Fe2Ru9Cu in P4/mmm was studied in v2-sregTM, where its net spin moment equals 0.11 μB per atom.

Within PET-OMat-S (machine-learned potential), Ni7Fe2 in P-62m ((10-10) in-plane biaxial strain of +1.2%) is found to have a strain energy Es of 3.059 meV/atom and a mean in-plane stress (negative in compression) of 3.625 GPa.

Within LDA+U, PuCl3 in P63/mmc is found to have a net spin moment of 1.25 μB per atom.

Pb3CdSeTe3 in Cm (+2% biaxial strain in the (001) plane) was studied in DFT-PBEsol, where its strain energy Es equals 5.864 meV/atom and its mean in-plane stress (negative in compression) equals 1.521 GPa.

Within HSE06+D3, C4Cl3CoO4Si in R3 (uniaxial strain ε = +1.5% along [11-20]) is found to have a calculated lowest direct band-gap energy E_dir of 5.431 eV, a strain energy Es of -0.003 meV/atom and a tension-positive uniaxial stress of 0.072 GPa.

BaMg2LaFe in Imma (Imma order) was studied in LAK, where its calculated energy gap equals 0.00 eV.

Ge2C3 in Imm2 was studied in GFN1-xTB (tight binding), where its density of states N(E) averaged over approximately EF ± 0.2 eV equals 0.183 states/eV per atom.

Within PET-MAD-S 1.6 (machine-learned potential), RhCuCs2F6 in Fm-3m is found to have a frequency of the lowest Γ-point optical mode (negative values denote imaginary frequencies) of 84.16 cm⁻¹.

Ir3Cr in Pm-3m (uniaxial strain ε = +1.5% along [111]) was studied in DFT-PBEsol, where its calculated energy gap equals 0.00 eV.

Within AM05, VNb2TaN4 in Pmm2 (pressure: 9 GPa) is found to have a calculated energy gap of 0.00 eV.

Within DFT-r2SCAN, CrPd5Cu2 in I4/mmm (remark: not the ground state) is found to have a ρ of 10.55 g/cm3, an average nearest-neighbor distance of 2.648 Å, an a-axis lattice constant of 3.904 Å, a unit-cell parameter c of 14.69 Å and a mean Pd-site bond distance (CN = 12) of 2.716 Å.

Within MACE-MPA-0 (machine-learned potential), Ge7S5Se2 in C2/m is found to have a cell volume per atom of 21.0 Å³ per atom.

Within MS1, CdAg3KC6N6 in P312 ((0001) in-plane biaxial strain of +1%) is found to have a cell volume per atom of 21.2 Å³ per atom.

InCuO in P21/m (at 1.5 GPa) was studied in DFT-r2SCAN, where its longest Cu bond length in the first coordination shell equals 1.876 Å and its ΔV/V0 equals -3.372 %.

Within DFT-r2SCAN, RhSc in P4/mmm is found to have a Voigt–Reuss–Hill shear modulus of 61.46 GPa, an aggregate Young's modulus Y (VRH) of 162.2 GPa, a stiffness matrix element C11 of 242.5 GPa, a stiffness matrix element C12 of 101.8 GPa, a stiffness matrix element C13 of 106.4 GPa and a stiffness matrix element C33 of 236.4 GPa.

Mo3Ti2Zr2N7 in R3m was studied in DFT-PBEsol, where its ρ equals 7.706 g/cm3, its average nearest-neighbor distance equals 2.145 Å, its a-axis lattice constant equals 3.068 Å, its unit-cell parameter c equals 52.66 Å and its mean Mo-site bond distance (CN = 6) equals 2.166 Å.